Simulation summary

According to r2SCAN+rVV10, 4H-SiC(000-1):H (one H per top C atom) following adsorption of 4.1 HCl per square nanometre (periodic surface cell, 0.98 nm² in area) (remark: a rebuilt layer, which a real surface needn't reach; on the hexagonally stacked one of this polytype's two terraces; this method missed its lab check on level shifts) has a HOMO level of the slab's upper half relative to vacuum of -5.46 eV and a conduction band minimum of the slab's upper half relative to vacuum of -2.53 eV. At the RPBE//rev-vdW-DF2 level, the decomposition of surface-bound MoF6 to surface-bound MoF5 and F on Mo(110) with 14.3 coadsorbed Al atoms per nm² (slab area 1.12 × 10⁻¹⁴ cm² per cell) (remark: the saddle is mainly another motion than the bond's breaking) shows an energy of the activated complex relative to the reactant in the gas phase of -2.27 eV. At the RPBE on r2SCAN geometries level, a Rh substitutional on Ti (Rh_Ti) in hexagonal titanium diboride [P6/mmm, no. 191] (chemical-potential range limited by precipitation of the pure elements or by vacancies forming spontaneously, without other compounds as competing phases) (remark: not checked against measurements; may not be converged with the cell's size) shows a heat of solution of bulk rhodium at the Ti-rich limit of 4.30 eV and a heat of solution of bulk rhodium at the B-rich limit of 1.20 eV. At the ωB97X-D3(BJ) level, the reactant-side complex (gas-phase ligand exchange, InCl3 + Ga(CH3)3 → In(CH3)Cl2 + Ga(CH3)2Cl) (total electron spin 0) shows a gallium–chlorine distance for the bond that the reaction forms of 5.37 Å and a Ga-Cl MBO (bond formed on reaction) of 0.00. At the rev-vdW-DF2 level, the band of the O-H stretch of hydrogen-bonded OH bonded to Ga and In (one mode per cell) at the reacting site after the step O-SiH3* + H2O → O-SiH2(OH)* + H2 (earlier: SiH3(NiPr2) binds at O-H and loses NiPr2 as HNiPr2) on amorphous InGaZnO4 with 6.9 OH/nm² (computational cell 1.2 nm² in area) (remark: not checked against measurements; one small patch, and a learned potential made the glass; the product may have lower forms) shows an IR band intensity per simulation cell (electric field along the surface normal) of 13 km/mol. According to RPBE//rev-vdW-DF2, the step (CH3)3CNH2* → CH3C(CH2)(CH3)NH2* + H* on p-cymene-precovered Ru(0001) (0.6 p-cymene/nm²) (1.59 nm² cell, cymene: p-cymene) (remark: the clean surface's cell may differ in width) has an E_TS(covered) − E_TS(clean), both relative to the gas phase of 0.24 eV. According to HSE06 hybrid DFT, a Ta substitutional on Al (Ta_Al) in rhombohedral lanthanum aluminate [R-3c, no. 167] (Δμ_i = 0 for all elements, relative to the elemental phases) (remark: a hybrid suits this metal reservoir poorly; not checked against measurements) has a formation energy (E_F = E_g/2) of 0.25 eV, a stable charge state q at midgap E_F of 2 e, a formation energy at the VBM for charge state +2 of -5.23 eV, a formation energy at the VBM for charge state +1 of -0.57 eV and a formation energy at the VBM for charge state 0 of 4.54 eV. According to r2SCAN on r2SCAN+rVV10 geometries, a polar o-phase (Pca21) ZrO2 (001) film with 6 layers of metal ions and vacuum on both sides (1 H2O added per 27 Å² cell on each of the two surfaces, polar c axis, (+) and (−) faces those of the as-cut slab) (remark: the same calculation in r2SCAN+rVV10 missed its lab check; the film left that phase as it relaxed, and what it became depends on the search; rough, as the bare film leaves this phase) has a total-energy change on adsorption per H2O added to the pristine slab (negative if stabilizing) of -1.632 eV.